Crystal & Case & Theory & Remark & Result \\
\hline
isolated slab with 6 metal-atom layers built from bulk P21/c ZrO$_{2}$ in the (010) orientation & clean surface & r2SCAN+rVV10 & not checked against measurements; the k-mesh can miss a band edge & two-surface average ionization energy (IE) 8.17 eV; mean of the top- and bottom-surface EAs 4.15 eV; calculated energy gap (counting any surface states) 4.0 eV \\
bare Ru(0001) & bis(ethylcyclopentadienyl)ruthenium adsorbed on a full inhibitor layer of 1,2,4-triazole (bound by triazole → C2H3N3*; 3.8 per nm²), 1.57 nm² cell, gas at 10 Pa & transition-state theory on optB88-vdW//r2SCAN+rVV10 & not checked against measurements; with estimated vibrations & log10 θ$_{eq}$ of the intact molecule at 250 °C, neglecting reactions -6.0 \\
solid Ga2(dmae)2Cl4 & molecular crystal, space group P21/c, Z = 2 in the primitive cell & rev-vdW-DF2 & - & average Ga-Cl bond distance 2.242 angstrom; average Ga-O bond distance 1.971 angstrom; average Ga-N bond distance 2.104 angstrom; shortest intermolecular hydrogen–hydrogen contact distance 2.15 angstrom; closest intermolecular Cl···H contact 2.78 angstrom; closest intermolecular Cl···C contact 3.58 angstrom \\
aqueous conversion of [TaO(C2HO4)(C2O4)(H2O)2] (pentagonal bipyramidal, singlet, ligand bound by 4 carboxyl O, protonated at carboxyl O) to [Ta(C2O4)2(OH)(H2O)2] (capped octahedral, singlet, ligand bound by 4 carboxyl O) & balanced by liquid water; ligand, in any protonation state: oxalate & ωB97M-V/SMD//B3LYP-D4 with 12 explicit outer waters and a learned potential's vibrations & not checked against measurements; unsure by about 10 kJ/mol & standard-state Gibbs free energy change (25 °C) 13.0 kJ/mol \\